Crystal  Symmetry  System  Functional  Result  observed
InAl4P4As  R3m  +2% strain along the [1-100] axis, no transverse cell relaxation  PBEsol  ε_s 11.5  -
In3Al4P4As3  R3m  at 1 GPa  HSE06  minimum optical phonon frequency ω_min at the Γ point (imaginary modes negative) 34.83 cm-1  -
elpasolite Cs2KInF6  Fm-3m  -  LDA  cell volume per atom 18.2 Å³/atom  -
SbSI  C2/m  -  LDA  calculated minimum direct energy gap 1.224 eV  SbSI (phase not stated): smallest direct gap 2.03 eV (thermoabsorption)